formula & theory & remark & result \\
\hline
Σ7 (41-50) twin boundary in WC-type WC & r²SCAN & not checked against measurements & work of separation 4.87 J m⁻² \\
gas-phase oxidative-addition pathway from RhCl(CO)$_2$ + CH$_3$OH to RhH(CH$_3$O)Cl(CO)$_2$ & ωB97X-D3(BJ) & - & Hirshfeld partial charge on the Rh atom of the first reactant 0.27 e; d(O–H) of the reacting bond in the second reactant 0.96 Å; O–H Mayer bond order in the second reactant (reacting bond) 0.98; Hirshfeld charge at the O center of the second reactant -0.26 e \\